When ZrScFe₇ (#8) is calculated with PBEsol, the mean distance between the scandium site and the 16 closest atoms is 2.870 Å.